Simulation summary

When BiPtTe [Pmn2<sub>1</sub>] is calculated with HSE, the density of states within about 0.2 eV of the Fermi level is 0.425 states/eV per atom, the shear modulus (Hill average) is 31.40 GPa, the Young's modulus (Hill average) is 84.96 GPa, the Poisson's ratio (Hill average) is 0.353, the longitudinal speed of sound in a polycrystal is 3.495 km/s and the transverse speed of sound in a polycrystal is 1.666 km/s. We ran DFT-LDA on Mo<sub>3</sub>TiTa<sub>2</sub> [P4/mmm] and found that its density of states within about 0.2 eV of the Fermi level is 1.123 states/eV per atom. When IrMoTa<sub>2</sub> [Fm-3m] (on the lattice of Ta2NbIr) is calculated with mBEEF, the density of states within about 0.2 eV of the Fermi level is 0.714 states/eV per atom and the mean Fermi velocity is 4.416 10⁵ m/s. When Y<sub>2</sub>AsTe [R-3m] (on the lattice of Sc2AsTe) is calculated with r²SCAN, the density of states within about 0.2 eV of the Fermi level is 0.309 states/eV per atom and the mean Fermi velocity is 7.399 10⁵ m/s.